Crystal	Symmetry	Case	Functional	Remark	Result
WTi2O6	P-31m, #162	(10-10) surface, 17.2 Å thick film	r2SCAN	-	mean nearest-neighbor separation 1.939 Å; separation of the film's two opposite outermost atomic planes 15.68 Å; minimum distance between any two atoms 1.874 Å
VCr8	I4/mmm, #139	(100) surface, 12.7 Å thick film	r2SCAN	-	mean nearest-neighbor separation 2.388 Å; separation of the film's two opposite outermost atomic planes 11.41 Å
Ag2CrBr6	R-3, #148	atomically thin sheet, 2 ML	r2SCAN+rVV10	-	mean nearest-neighbor separation 2.575 Å; thickness d from the bottommost to the topmost atom 9.063 Å; average interlayer distance d 6.068 Å
KCuCl2	-	(11-20) thin film, ~10 Å thick, indexed on the ordered crystal's axes, outermost K replaced by Rb	PBEsol	-	mean nearest-neighbor separation 2.336 Å; thickness d from the bottommost to the topmost atom 7.518 Å; distance from a substituted site to the nearest host atom in the film 3.159 Å
zinc oxide	Pnma, #62	(100) surface, 19.8 Å thick film	HSE06	-	mean nearest-neighbor separation 1.927 Å; separation of the film's two opposite outermost atomic planes 17.83 Å; minimum distance between any two atoms 1.847 Å
dinickel silicide	P-62m, #189	(10-10) surface, 5.5 Å thick film	r2SCAN	-	mean nearest-neighbor separation 2.304 Å; separation of the film's two opposite outermost atomic planes 3.982 Å; minimum distance between any two atoms 2.286 Å
TiPdNiAl	F-43m, #216	(110) surface, 10.6 Å thick film	r2SCAN	-	mean nearest-neighbor separation 2.535 Å; separation of the film's two opposite outermost atomic planes 8.596 Å; minimum distance between any two atoms 2.421 Å
NiTeO4	Imma, #74	(110) surface, 6.4 Å thick film	HSE06	not the ground state	mean nearest-neighbor separation 1.866 Å; separation of the film's two opposite outermost atomic planes 4.704 Å; minimum distance between any two atoms 1.827 Å
La2CrO6	C2/c, #15	(001) surface, 4.0 Å thick film	HSE06	-	mean nearest-neighbor separation 1.880 Å; separation of the film's two opposite outermost atomic planes 2.450 Å; minimum distance between any two atoms 1.613 Å
ScZr8	I4/mmm, #139	(001) surface, 6.6 Å thick film	r2SCAN	-	mean nearest-neighbor separation 3.083 Å; separation of the film's two opposite outermost atomic planes 4.557 Å; minimum distance between any two atoms 3.060 Å
CaNiIn2	-	(001) thin film, thickness ≈ 8 Å, Sn substituted for the outermost In	PBEsol	-	mean nearest-neighbor separation 2.624 Å; thickness d from the bottommost to the topmost atom 6.410 Å; distance from a substituted site to the nearest host atom in the film 2.539 Å
CsPbTlBr6	P312, #149	(11-20) surface, 11.3 Å thick film	r2SCAN	-	mean nearest-neighbor separation 2.832 Å; separation of the film's two opposite outermost atomic planes 11.13 Å; minimum distance between any two atoms 2.583 Å
Zr2Ti2VN5	I4mm, #107	(110) surface, 4.4 Å thick film	r2SCAN	-	mean nearest-neighbor separation 2.069 Å; separation of the film's two opposite outermost atomic planes 2.376 Å; minimum distance between any two atoms 1.998 Å
antipolar orthorhombic zirconia	-	(010) surface, 15.1 Å thick film	HSE06	-	mean nearest-neighbor separation 2.070 Å; separation of the film's two opposite outermost atomic planes 14.30 Å; minimum distance between any two atoms 1.968 Å
Al2GeTe	I-42d, #122	(110) surface, 10.5 Å thick film	HSE06	-	mean nearest-neighbor separation 2.511 Å; separation of the film's two opposite outermost atomic planes 9.277 Å; minimum distance between any two atoms 2.436 Å
Fe2Ni3Cu	P4/mmm	(101) surface, 12.1 Å film	r2SCAN	-	mean nearest-neighbor separation 2.443 Å; separation of the film's two opposite outermost atomic planes 11.17 Å; minimum distance between any two atoms 2.375 Å
Sc3CuZn3Si2	P-62m, #189	(10-10) surface, 11.1 Å thick film	r2SCAN	-	mean nearest-neighbor separation 2.568 Å; separation of the film's two opposite outermost atomic planes 10.01 Å; minimum distance between any two atoms 2.488 Å
WCo2Ni	I4/mmm, #139	(100) surface, 9.0 Å thick film	r2SCAN	-	mean nearest-neighbor separation 2.453 Å; separation of the film's two opposite outermost atomic planes 7.174 Å; minimum distance between any two atoms 2.406 Å
Zn6S5Se	C2	(100) surface, 17.2 Å film	HSE06	-	mean nearest-neighbor separation 2.328 Å; separation of the film's two opposite outermost atomic planes 15.72 Å; minimum distance between any two atoms 2.265 Å
NbPt4Pd2	-	(110) thin film, ~11 Å thick, indexed on the ordered crystal's axes, outermost Pd replaced by Zn	PBEsol	-	mean nearest-neighbor separation 2.626 Å; thickness d from the bottommost to the topmost atom 9.791 Å; distance from a substituted site to the nearest host atom in the film 2.545 Å
Nb4Mn5Al	P4/mmm, #123	(110) surface, 8.6 Å thick film	PBEsol	-	mean nearest-neighbor separation 2.525 Å; separation of the film's two opposite outermost atomic planes 6.852 Å; minimum distance between any two atoms 2.472 Å
HfPdCuGa	F-43m, #216	(110) surface, 8.8 Å thick film	r2SCAN	-	mean nearest-neighbor separation 2.610 Å; separation of the film's two opposite outermost atomic planes 7.574 Å; minimum distance between any two atoms 2.579 Å
CaNiAgGe	P4/nmm, #129	(101) surface, 11.0 Å thick film	r2SCAN	-	mean nearest-neighbor separation 2.576 Å; separation of the film's two opposite outermost atomic planes 9.803 Å; minimum distance between any two atoms 2.267 Å
CsO4Br	I4_1/amd, #141	(001) surface, 14.8 Å thick film	HSE06	-	mean nearest-neighbor separation 1.879 Å; separation of the film's two opposite outermost atomic planes 12.99 Å; minimum distance between any two atoms 1.608 Å